DFT results

* Pb2CdSn2S5 (R-3m): r2SCAN+SOC calculated E_gap 0.2 eV
* strontium scandate (SrSc2O4) (Ama2, No. 40), -0.5% biaxial strain in the (010) plane: r2SCAN+SOC E_strain 0.262 meV atom⁻¹, mean biaxial stress (tension positive) -0.492 GPa
* InSbS2Se (P21/m, No. 11): optB88-vdW average volume per atom 28 Å^3/atom
* RbFeO3 (R-3m, No. 166): rMS-RPBEl (remark: doubtful: it includes the strain energy of another functional's geometry) heat of formation -1.0 eV/atom
* Ag8Ge (I4/mmm, No. 139): SevenNet-0 (machine-learned potential) heat of formation 0.0 eV/atom
* MgHf3O4 (Pm-3m, No. 221): HISS density of states N(E) averaged over approximately EF ± 0.2 eV 0.453 states/eV per atom
* BaCdPt2In (F222): DFT-HSE06 heat of formation -0.7 eV/atom
* WPt5 (P-62m, No. 189), +2% uniaxial strain along [1-100]: r2SCAN+SOC density of states N(E) averaged over approximately EF ± 0.2 eV 0.986 states/eV per atom, E_strain 4.598 meV atom⁻¹, uniaxial stress (tension positive) 4.586 GPa
* WMo2Ni (I4/mmm): DFT-HSE06 average volume per atom 14 Å^3/atom
* ScCo4Zn (F-43m, No. 216), +4.5% uniaxial strain along [111]: MS-B86bl average volume per atom 13 Å^3/atom
* PbGe2 (Cm): DFT (LDA) density of states N(E) averaged over approximately EF ± 0.4 eV 0.141 states/eV per atom
* ordered GaTe0.5S0.5 (P63mc, No. 186), +2.4% biaxial strain in the (0001) plane: rVV10 (remark: without LO-TO splitting) highest Γ-point phonon frequency 271 1/cm
* Ta3P5 (Cmcm, No. 63), +3% biaxial strain in the (010) plane: DFT (LDA) density of states N(E) averaged over approximately EF ± 0.4 eV 0.517 states/eV per atom
* Ra2MgCaSe4 (P2/m, No. 10): DFT-r2SCAN average volume per atom 31 Å^3/atom
* ordered CdBeS1.5Se0.5 (Amm2, No. 38), at 10 GPa: DFT-r2SCAN unit-cell parameter a 3.574 angstrom, lattice parameter b 7.227 angstrom, unit-cell parameter c 11.13 angstrom, density 4.830 g cm⁻³, average nearest-neighbour interatomic distance 2.182 angstrom, d_min(S–first shell) 2.074 angstrom
* ordered Ta0.5Nb0.5N (Pmm2, No. 25): TM density of states N(E) averaged over approximately EF ± 0.2 eV 0.047 states/eV per atom
* TiPtSi (F-43m, No. 216), +3% biaxial strain in the (110) plane: DFT-r2SCAN E_strain 27.43 meV atom⁻¹, mean biaxial stress (tension positive) 8.447 GPa
* Zr3Pt2 (P-3m1, No. 164): DFT-r2SCAN density of states N(E) averaged over approximately EF ± 0.2 eV 0.947 states/eV per atom
* Hf2Ti2O (P-3m1): DFT-r2SCAN density of states N(E) averaged over approximately EF ± 0.2 eV 0.757 states/eV per atom
* In2AlAs2Sb (I-4m2, No. 119): DFT-r2SCAN heat of formation -0.4 eV/atom
* Ti2GeO (R-3m, No. 166): DFT-r2SCAN density 6.032 g cm⁻³, average nearest-neighbour interatomic distance 2.291 angstrom, unit-cell parameter a 2.887 angstrom, unit-cell parameter c 21.09 angstrom, ⟨d⟩ from the O site to its 6 NNs 2.144 angstrom
* Mg2LiInS4 (I-42m, No. 121): DFT-PBEsol bulk modulus B0 47 GPa
* AgFe2IO6 (R3, No. 146): r2SCAN+rVV10 average volume per atom 12 Å^3/atom
* ordered IrPTe0.75S0.25 (R3, No. 146), +3% biaxial strain in the (0001) plane, other dimensions held: BLYP calculated E_gap 0.5 eV